Computed values

When Ru on Ba's site in tetragonal BaTiO3 (P4mm) is calculated with DD-RSH-CAM (remark: the perfect host is probably unstable at 0 K; less sure for a partly filled d or f shell; a charge may not be stable), the ε(2+/+) − E_v is 2.58 eV, the E_c − ε(2+/+) is 1.77 eV, the ε(+/0) − E_v is 2.80 eV, the donor ionization energy (+/0) is 1.55 eV, the ε(-/2-) − E_v is 4.17 eV and the E_c − ε(-/2-) is 0.19 eV.
We ran r2SCAN on a sulfur substitutional on oxygen in monoclinic zirconium(IV) oxide (O site, CN = 3 (Zr), d_avg = 2.09 Å, M = 0 μB (q = +6), 1 μB (q = +5), metastable at q = +6) (remark: it has rearranged away from the named sites; one charge is never the lowest (negative U); an unsure charge correction; this method missed its lab check) and found that its ε(6+/5+) − E_v is 1.14 eV and its E_c − ε(6+/5+) is 3.01 eV.
We ran HSEsol on Cr on Ga's site in wurtzite GaN (P63mc) (in its lowest form at each charge) (remark: not checked against measurements) and found that its acceptor ionization energy (0/-) is 3.08 eV, its pressure coefficient of ε(0/-1) − E_V is 18 meV/GPa and its rate of change with pressure of E_C − E_T for the (0/-1) level is 19 meV/GPa.
We ran DD-r2SCAN on interstitial N in alpha-quartz SiO2 (P3221) (in its lowest form at each charge) (remark: not checked against measurements) and found that its acceptor ionization energy (0/-) is 6.72 eV, its pressure coefficient of ε(0/-1) − E_V is -100 meV/GPa and its rate of change with pressure of E_C − E_T for the (0/-1) level is 229 meV/GPa.
When a carbon substitutional on oxygen in MgO (magnesium monoxide) is calculated with r2SCAN with HSE06 band edges (remark: the host's gap may be too narrow), the ε(+/0) − E_v is 2.63 eV, the donor ionization energy (+/0) is 3.91 eV, the acceptor ionization energy (0/-) is 3.88 eV, the E_c − ε(0/-) is 2.66 eV, the ε(-/2-) − E_v is 5.12 eV and the E_c − ε(-/2-) is 1.42 eV.
When substitutional defect Ti_Te in an unsupported 2H-MoTe2 sheet one monolayer thick is calculated with dielectric-dependent range-separated hybrid r2SCAN (remark: such values missed their lab check), the ε(+/0) − E_v is 0.30 eV, the donor ionization energy (+/0) is 1.60 eV and the (+1/0) charge transition level relative to the vacuum level is -5.10 eV.
When C on N's site in Si2N2O (Cmc21) (in its lowest form at each charge) is calculated with HSEsol (remark: not checked against measurements), the acceptor ionization energy (0/-) is 2.62 eV, the pressure coefficient of ε(0/-1) − E_V is 16 meV/GPa and the rate of change with pressure of E_C − E_T for the (0/-1) level is 43 meV/GPa.
When Zr on La's site in hexagonal La2O3 (P-3m1) (in its lowest form at each charge) is calculated with DD-r2SCAN (remark: not checked against measurements), the ε(+/-) − E_v is 5.34 eV, the pressure coefficient of ε(+1/-1) − E_V is 22 meV/GPa and the rate of change with pressure of E_C − E_T for the (+1/-1) level is -19 meV/GPa.
When interstitial Au in monoclinic HfO2 (P21/c) is calculated with HSE06 (remark: a lower state may be missing; spin-orbit coupling matters here, and is left out; the carriers may be the host's own; less sure for a partly filled d or f shell; the host's gap may be too narrow; this method missed its lab check), the ε(3+/+) − E_v is 2.11 eV, the E_c − ε(3+/+) is 3.58 eV, the ε(+/-) − E_v is 3.86 eV and the E_c − ε(+/-) is 1.83 eV.
We ran r2SCAN+rVV10 on Sb_Se defect in a free-standing InSe monolayer (remark: such values missed their lab check) and found that its ε(+/0) − E_v is -0.09 eV, its donor ionization energy (+/0) is 2.16 eV, its (+1/0) charge transition level relative to the vacuum level is -6.36 eV, its acceptor ionization energy (0/-) is 0.88 eV, its E_c − ε(0/-) is 1.19 eV and its (0/-1) charge transition level relative to the vacuum level is -5.39 eV.
When interstitial Ni in AlSb (F-43m) is calculated with DD-RSH-CAM (remark: a lower state may be missing; spin-orbit coupling matters here, and is left out; less sure for a partly filled d or f shell; a charge may not be stable; this method missed its lab check), the ε(+/0) − E_v is 1.44 eV, the donor ionization energy (+/0) is 0.35 eV, the acceptor ionization energy (0/-) is 1.64 eV and the E_c − ε(0/-) is 0.15 eV.
We ran r2SCAN on a chlorine substitutional on carbon in 4H-carborundum (#186) (most stable geometry for each charge state) (remark: the spin is unsure; not checked against measurements) and found that its ε(2+/+) − E_v is 1.71 eV, its pressure coefficient of ε(+2/+1) − E_V is 4 meV/GPa and its rate of change with pressure of E_C − E_T for the (+2/+1) level is -1 meV/GPa.
When Y on Hf's site in HfZrO4 (Cmmm) is calculated with HSE06 (remark: a lower state may be missing; a charge may not be stable; the host's gap may be too narrow; not checked against measurements), the acceptor ionization energy (0/-) is 0.34 eV and the E_c − ε(0/-) is 4.98 eV.
When a tin substitutional on indium in bixbyite diindium trioxide (#206) (substitutional site 8a, coordination number 6 with O ligands, mean bond length at the site 2.18 Å) is calculated with r2SCAN with HSE06 band edges + a hydrogenic model with r2SCAN's band mass (remark: the host's gap may be too narrow; this method missed its lab check), the ε(+/0) − E_v is 2.58 eV and the donor ionization energy (+/0) is 0.03 eV.
We ran dielectric-dependent range-separated hybrid r2SCAN on the H adatom on freestanding monolayer β-antimonene (remark: such values missed their lab check) and found that its ε(+/0) − E_v is 0.87 eV, its donor ionization energy (+/0) is 1.65 eV, its (+1/0) charge transition level relative to the vacuum level is -4.76 eV, its acceptor ionization energy (0/-) is 1.72 eV, its E_c − ε(0/-) is 0.81 eV and its (0/-1) charge transition level relative to the vacuum level is -3.91 eV.
We ran HSE06 on the N_O defect in a-In-Ga-Zn-O with a cation ratio of In:Ga:Zn = 3:1:1 (O site, original bond lengths 1.83 Å (Ga), 2.07 Å (In), 2.20 Å (In)) (remark: a learned potential made the glass; not checked against measurements, and a related check on crystals missed; one site in one model) and found that its ε(+/-) − E_v is 1.79 eV.
We ran HSE06 on r2SCAN geometries on ruthenium interstitial in hydrogenated SiCN glass, 21 at.% hydrogen (ground-state site in each structural model, averaged over models) (remark: not checked against measurements; the glass is a bond-switching model; the guest binds to a flaw of the glass in some cells; charge or spin leaves the guest in some cells; this method may prefer other sites) and found that its ε(2+/+) − E_v is 0.23 eV.
When an interstitial platinum atom in ZnO (zinc monoxide) is calculated with r2SCAN with HSE06 band edges (remark: a lower state may be missing; spin-orbit coupling matters here, and is left out; less sure for a partly filled d or f shell; an unsure finite-size correction; the host's gap may be too narrow), the ε(4+/2+) − E_v is 0.53 eV and the E_c − ε(4+/2+) is 2.01 eV.
When an interstitial chlorine atom in diamond (carbon) is calculated with HSE06 (remark: a lower state may be missing; the host's gap may be too narrow; this method missed its lab check), the ε(+/0) − E_v is 1.93 eV, the donor ionization energy (+/0) is 3.37 eV, the acceptor ionization energy (0/-) is 3.03 eV and the E_c − ε(0/-) is 2.27 eV.
When Cr on Hf's site in free-standing monolayer 1T-HfS2 is calculated with r2SCAN+rVV10 (remark: depends on the cell's size; the carrier is lower when delocalised; such values missed their lab check), the ε(2+/+) − E_v is -0.47 eV, the E_c − ε(2+/+) is 2.09 eV and the (+2/+1) charge transition level relative to the vacuum level is -7.18 eV.
When an interstitial tungsten atom in cadmoselite (cadmium(II) selenide) is calculated with DD-RSH-CAM (remark: a lower state may be missing; spin-orbit coupling matters here, and is left out; less sure for a partly filled d or f shell; this method missed its lab check), the ε(3+/2+) − E_v is 1.72 eV and the E_c − ε(3+/2+) is 0.38 eV.
When an interstitial manganese atom in rutile (titanium(IV) oxide) is calculated with DD-RSH-CAM (remark: a lower state may be missing; less sure for a partly filled d or f shell; an unsure finite-size correction; this method missed its lab check), the ε(7+/4+) − E_v is 0.55 eV and the E_c − ε(7+/4+) is 3.53 eV.
When an interstitial ruthenium atom in B-ditantalum pentoxide is calculated with DD-RSH-CAM (remark: not converged with the cell's size; a lower state may be missing; less sure for a partly filled d or f shell; an unsure finite-size correction; the carriers may be the host's own; a charge may not be stable; this method missed its lab check), the ε(6+/5+) − E_v is 0.52 eV and the E_c − ε(6+/5+) is 5.13 eV.
We ran DD-RSH-CAM on Pt on Si's site in zinc-blende GeSi (F-43m) (remark: spin-orbit coupling matters here, and is left out; less sure for a partly filled d or f shell) and found that its ε(+/0) − E_v is 0.22 eV, its donor ionization energy (+/0) is 0.79 eV, its acceptor ionization energy (0/-) is 0.78 eV and its E_c − ε(0/-) is 0.23 eV.